Simulation summary

## AlZn2AgS4 (space group I-42m, #121)
r2SCAN meta-GGA results
electron density-of-states effective mass: 0.22 m0
N_C (300 K): 2.6e+18 cm⁻³
energy separation between the two lowest conduction bands: 0.92 eV
effective hole mass: 1.6 m0
hole density-of-states effective mass: 2.2 m0
effective valence band density of states (300 K): 8.1e+19 cm⁻³

## Ag6TiF12 (space group R-3)
r2SCAN meta-GGA results
average Bader volume of Ag: 18.3 Å³
average Bader volume of Ti: 6.5 Å³
average Bader volume of F: 13.7 Å³

## Zn4Ni15Cr (space group P4/mmm, #123)
r2SCAN meta-GGA results
μ_Cr: -2.34 μB

## Ca2Pt3GaGe4 (space group P-4m2)
r2SCAN meta-GGA results
absorption cross section per unit volume of a small sphere in water from 400 to 700 nm: 22 μm²/μm³
absorption cross section per unit volume of a small sphere in water from 700 to 1350 nm: 6.5 μm²/μm³

## LaNiRhGaP (space group P4/nmm)
r2SCAN meta-GGA results
La-site V_zz: 3.63 ×10²¹ V/m²
EFG asymmetry parameter η at the La site: 0.00
magnitude of the La quadrupole coupling constant: 18.1 MHz
highest-frequency La NQR line: 3.87 MHz
Ni-site V_zz: 0.44 ×10²¹ V/m²
EFG asymmetry parameter η at the Ni site: 0.00

## Ag2NbO6P (space group C2/m, #12)
r2SCAN meta-GGA results
average Bader charge of Ag: 0.73 e
average Bader charge of Nb: 2.82 e
average Bader charge of P: 3.88 e
average Bader charge of O: -1.36 e

## PtYGe2 (space group Immm, #71)
r2SCAN meta-GGA results
real part of the dielectric function at 633 nm: 5.8
imaginary part of the dielectric constant at a wavelength of 633 nm: 20

## Ba2Ag2In (space group C2/m)
r2SCAN meta-GGA results
interband imaginary permittivity ε″ at 0.5 eV: 51
interband imaginary permittivity ε″ at 0.75 eV: 37
interband imaginary permittivity ε″ at 1 eV: 30
interband imaginary permittivity ε″ at 1.25 eV: 27
interband imaginary permittivity ε″ at 1.5 eV: 21
interband imaginary permittivity ε″ at 2 eV: 14

## V2Al2O7 (space group C2/c, #15)
HSE06 hybrid DFT results
calculated electronic band gap: 2.5 eV

## IrCaF6 (space group R-3, #148)
r2SCAN meta-GGA results
stiffness matrix element C15: -5.1 GPa

## GaRhNiLaAs (space group P4/nmm, #129)
r2SCAN meta-GGA results
ρ: 8.25 g/cm³

## Ir2LaSrGe4 (space group Amm2, #38)
r2SCAN meta-GGA results
formation energy from the elements: -0.8 eV per atom

## Cr8FeCo2CuS16 (space group R3m, #160)
r2SCAN meta-GGA results
electron density-of-states effective mass: 4.5 m0
N_C (300 K): 2.4e+20 cm⁻³
energy difference from the first conduction band to the next with the same spin: 0.00 eV
energy separation to the opposite-spin conduction band minimum: 0.66 eV
effective hole mass: 0.76 m0
hole density-of-states effective mass: 0.98 m0

## Y4C (space group P-3m1)
r2SCAN meta-GGA results
formation energy from the elements: -0.2 eV per atom

## langasite-type strontium niobium gallium silicate
r2SCAN meta-GGA results
magnitude of the Ga quadrupole coupling constant: 25.0 MHz
highest-frequency Ga NQR line: 12.5 MHz
Nb-site V_zz: -4.70 ×10²¹ V/m²
EFG asymmetry parameter η at the Nb site: 0.00
magnitude of the Nb quadrupole coupling constant: 36.4 MHz
highest-frequency Nb NQR line: 6.06 MHz

## Al2Ag4La3 (space group C2/m, #12)
r2SCAN meta-GGA results
width of the hyperbolic frequency range: 0.00 eV
average interband ε₂ between 800 and 2500 nm: 41

## Al4RuCaSi2 (space group P4/mmm, #123)
r2SCAN meta-GGA results
modulus of rigidity: 56.6 GPa
Young modulus: 142 GPa
transverse contraction ratio: 0.26
ρ: 3.56 g/cm³
bulk modulus: 97.3 GPa
universal anisotropy index (5G_V/G_R + K_V/K_R − 6): 0.11

## Ca2AcSnN (space group P4/mmm)
r2SCAN+rVV10 results
Sn-site V_zz: 4.80 ×10²¹ V/m²
EFG asymmetry parameter η at the Sn site: 0.00
N-site V_zz: -2.87 ×10²¹ V/m²
EFG asymmetry parameter η at the N site: 0.00
magnitude of the N quadrupole coupling constant: 1.42 MHz
highest-frequency N NQR line: 1.06 MHz

## Bi2Rh3As (space group Cmc2_1, #36)
r2SCAN meta-GGA results
ħω_p: 2.26 eV
Fermi-surface rms average of v_F: 2.61 ×10⁵ m/s
λ × ρ_0: 27.9 ×10⁻¹⁶ Ω m²
min. plasma freq.: 1.98 eV
maximum plasma energy ħω_p: 2.60 eV
ρλ along the most favorable axis: 22.0 ×10⁻¹⁶ Ω m²

## AgPtLa2Ge4 (space group Amm2, #38)
r2SCAN meta-GGA results
Ag-site V_zz: -3.74 ×10²¹ V/m²
EFG asymmetry parameter η at the Ag site: 0.33

## CuMg11La (space group C2/m, #12)
r2SCAN meta-GGA results
ρλ product along the least favorable axis: 28.0 ×10⁻¹⁶ Ω m²

## V3Nb2Ag15S20 (space group P-42m, #111)
r2SCAN+rVV10 results
formation energy from the elements: -0.5 eV per atom

## Cu3Pd3Mg2 (space group Pmmm, #47)
r2SCAN meta-GGA results
average Bader charge of Mg: 1.60 e
average Bader charge of Pd: -0.87 e
average Bader charge of Cu: -0.20 e

## C9H9BrN2O4 (space group P-1)
r2SCAN+rVV10 results
n(N 2p) per atom summed over filled states: 3.8
mean energy of the filled nitrogen 2p states measured from the valence band edge: -6.00 eV
n(Br 4p) per atom summed over filled states: 5.0
mean energy of the filled bromine 4p states measured from the valence band edge: -2.62 eV

## Ir3TaLa2 (space group R-3m, #166)
r2SCAN meta-GGA results
Ta–Ir nearest-neighbor distance: 2.65 Å
La–Ir nearest-neighbor distance: 3.06 Å

## SnIn4Ag (space group Fddd, #70)
r2SCAN meta-GGA results
ħω_p: 7.09 eV
Fermi-surface rms average of v_F: 10.7 ×10⁵ m/s
λ × ρ_0: 11.0 ×10⁻¹⁶ Ω m²
min. plasma freq.: 6.80 eV
maximum plasma energy ħω_p: 7.29 eV
ρλ along the most favorable axis: 10.5 ×10⁻¹⁶ Ω m²

## Cr3Ni2Rh3 (space group Immm)
r2SCAN meta-GGA results
max. atomic-sphere spin moment m_s: 2.73 μB

## Nb3PoCl7 (space group P6_3mc, #186)
r2SCAN+rVV10 results
average Bader volume of Nb: 13.8 Å³
average Bader volume of Po: 38.1 Å³
average Bader volume of Cl: 27.3 Å³

## La3SnO (space group Imm2)
r2SCAN+rVV10 results
formation energy from the elements: -1.6 eV per atom

## PuFeCaO6 (space group P-31c, #163)
HSE06 hybrid DFT results
largest absolute integrated magnetization in any Fe atomic sphere: 4.01 μB
largest absolute integrated magnetization in any Pu atomic sphere: 1.30 μB

## ZnRh4Hf3 (space group R-3m, #166)
r2SCAN meta-GGA results
optical reflectivity R at 450 nm: 38 %
optical reflectivity R at 550 nm: 36 %
optical reflectivity R at 633 nm: 39 %
optical reflectivity R at 650 nm: 39 %

## RuTiSr2O6 (space group P4/mmm, #123)
r2SCAN meta-GGA results
Sr 4d projected DOS at the Fermi level (states/eV per Sr atom): 0.012
Ti 3d projected DOS at the Fermi level (states/eV per Ti atom): 0.040
Ru 4d projected DOS at the Fermi level (states/eV per Ru atom): 0.77
O 2p projected DOS at the Fermi level (states/eV per O atom): 0.056